Simulation summary

1. free-standing (001) slab of monoclinic (P21/c) Hf0.5Zr0.5O2 with 6 cation layers, Hf and Zr in alternate planes, with 1 × (3 O replaced by 2 N) on each face per 27 Å² cell: HSE06 on r²SCAN+rVV10 geometries (remark: not checked against measurements) magnitude of the vacuum potential step across the slab 0.05 eV